DFT results

[DFT-r2SCAN] amorphous InGaZnO₄ with a low mass density of 5.53 g cm⁻³, O atom (bonded to 3 In and 1 Zn; 3.81 Å from the defect) at an O vacancy holding one H (charge -1; as H on metal; the missing O was bonded to 4 In; nearest metals In at 1.9 Å, In at 2.0 Å, In at 2.5 Å, In at 2.7 Å and Ga at 3.6 Å) (remark: not checked against measurements; a learned potential made the glass; metals trap two of the electrons, and in HSE06 such forms are almost never as stable as charge +1; includes a lasting rearrangement of the glass; without the cell's charged background, about 0.2 eV higher per unit of positive charge; with the core hole its sign may differ): initial-state O 1s binding energy relative to the average for oxygen in the defect-free film = 0.72 eV, initial-state O 1s core-level binding energy shift relative to the same atom in the defect-free structure = 0.32 eV